First-principles data

amorphous InGaZnO_x (In/Ga/Zn molar ratio 3/1/1), Zn atom (neighbours O at 2.01, 2.06, 2.13 and 2.21 Å; H at 1.64 Å; nearest metal Ga at 2.86 Å; 1.64 Å from the defect) at an O vacancy with one H 2.9 Å away (charge -1; as H on metal; the missing O was bonded to 2 In, 1 Ga and 1 Zn; the metals nearest to the vacant site are Ga at 1.4 Å, In at 2.0 Å, In at 2.2 Å, Zn at 2.4 Å and Ga at 3.2 Å) by r²SCAN ΔSCF (remark: not checked against measurements; a learned potential made the glass; the structure isn't a minimum in HSE06; it may ionize in a larger cell; metals trap two of the electrons, and in HSE06 such forms are almost never as stable as charge +1; without the cell's charged background, about 0.2 eV higher per unit of positive charge) => core-level Zn 2p binding-energy shift (relative to its element's mean in the defect-free film) 0.04 eV
monoclinic hafnium dioxide (space group P2_1/c), (Lu_Hf + La_Hf) complex, charge -1, spin 1/2, about C1 symmetry, nucleus: Hf with 7 O at 2.03 to 2.30 Å, 3.97 Å from the atom with the most spin by DFT-HSE06 (remark: this charge is never the stable one) => net spin on the atom (in its Voronoi cell) 0.005 electrons, net p spin on the atom (in its PAW sphere) 0.001 electrons, net d spin on the atom (in its PAW sphere) 0.003 electrons
B–O bond scission by H3PO4(aq) in the B(OH)2-OSi(OH)3 cluster model of borosilicate glass, associative alternative to the lowest reaction path identified, at 1 M etchant with 4 more explicit waters by r²SCAN-D4/SMD//B3LYP-D4 (remark: this method missed its lab check) => Gibbs energy barrier at 25 °C (largest rise from the reactants or any minimum reached first) 52.9 kJ/mol
gallium(III) nitride, (Cd_Ga + Cd_Ga) complex, charge -1, spin 1/2, about Cs symmetry, nucleus: Ga with 4 N at 1.89 to 1.95 Å, 1.89 Å from the atom with the most spin, mean of 2 alike by DD-PBE0 on HSE06 geometries (remark: the isotropic part lacks core polarization) => isotropic ⁶⁹Ga hyperfine coupling a -75.6 MHz, axial ⁶⁹Ga hyperfine coupling b (A∥ = a + 2b) -1.46 MHz
aluminum nitride, (Be_Al + B_Al) complex, charge 0, spin 1/2, about C1 symmetry, nucleus: B with 4 N at 1.60 to 1.67 Å, part of the defect, 1.6 Å from the atom with the most spin by r²SCAN on HSE06 geometries (remark: in a test radical the isotropic part was over 25% off the all-electron value) => isotropic ¹¹B hyperfine coupling a -25.9 MHz, axial ¹¹B hyperfine coupling b (A∥ = a + 2b) 2.32 MHz
non-crystalline In-Zn oxide of metal composition In:Zn = 1:2, O atom (bonded to 1 In and 3 Zn at 1.96 to 2.13 Å), defect-free quenched configuration #7 by r²SCAN with semicore states (remark: such values missed their lab check; a learned potential made the glass) => quadrupole coupling C_Q of ¹⁷O 4.67 MHz
oxidation of the Ge–Ge bond in the germanium cluster model GeH(GeH3)2–GeH3 by ClO⁻ in aqueous solution, oxidation by a one-step mechanism, 1 mol dm⁻³ etchant, 3 explicit water molecules added by ωB97M-V/SMD//B3LYP-D4 (remark: this method missed its lab check) => electronic energy of the reactant complex relative to the separated reactants -29.4 kJ/mol, electronic energy of the transition state relative to the separated reactants (2 Ge-O bonds form, Ge-Ge breaks and O-Cl breaks) 56.3 kJ/mol, electronic energy of the product complex relative to the separated reactants -367.8 kJ/mol
amorphous HfO2/amorphous Al2O3 heterostructure, Al atom (bonded to 5 O at 1.81 to 2.00 Å; 2.7 Å from the defect's centre; 0.2 Å into the amorphous Al2O3 from the interface) at an O vacancy (charge +2; 0.5 Å into the amorphous HfO2 from the interface) in a stack by DFT-HSE06 (remark: one small model of the interface; includes a wider rearrangement of the stack; atoms move off their sites) => intrinsic-atomic-orbital (IAO) charge of Al (ground state) 1.29 e
Si2H6* dissociation to SiH3SiH2* + H* on Si/Ru(10-15) with 5.9 Si atoms/nm², cell cross-section 1.35 nm^2 by harmonic transition-state theory on rev-vdW-DF2 (remark: this method missed its lab check on clean surfaces' barriers; an adsorbate has partly split; an adsorbed state may be short-lived; it may split as it lands) => log10 of the forward rate constant in s⁻¹ (200 °C) 13.0, log10 of the forward rate constant in s⁻¹ (300 °C) 13.1, log10 of the forward rate constant in s⁻¹ (400 °C) 13.1
titanium mononitride (space group Fm-3m), open-type step running in the [11-2] direction on the (111) facet with titanium termination, (7 11 9) vicinal, terrace width 13.4 Å, one-layer-high step, no reconstruction, 2nd most stable edge termination in PBEsol at μ midway between the elemental limits, lowest-CN atom Ti (CN = 2), stoichiometric, mean of all 3-coordinated Ti (cutoff 2.53 Å) by DFT-PBEsol => outward displacement from the bulk site (normal to the vicinal surface) -0.09 Å, mean change in its bond lengths from the bulk -3.6 %, centre of its occupied d states (relative to the Fermi level) -2.48 eV
one Cd atom on suspended single-layer 1T-TiS2 with a closest-spaced pair of V_S, one per face by r²SCAN+rVV10 (remark: this method missed its lab check; the empty opening is metastable) => binding energy (at its deepest site, against the free atom, positive if bound) 1.12 eV, energy relative to the free atom (at the transition state for passing through) 0.73 eV, energy relative to bulk Cd (at its deepest site) 0.20 eV, energy relative to bulk Cd (at the transition state for passing through) 2.05 eV, energy relative to an adatom on the pristine sheet (at its deepest site) -0.47 eV, energy relative to an adatom on the pristine sheet (at the transition state for passing through) 1.38 eV
interstitial H near the interface of HfO2 on Ga-terminated GaAs(001), 0.1 Å into the amorphous HfO2 from interface 2, the lower cation-terminated (001) face of GaAs against HfO2, bonded to 1 O at charge +1, bonded to 1 Ga + 1 Hf at charge -1 by HISS (remark: one site in one model; the same calculation in HSE06 missed its lab check) => transition level above valence band of GaAs (+1/-1) 1.24 eV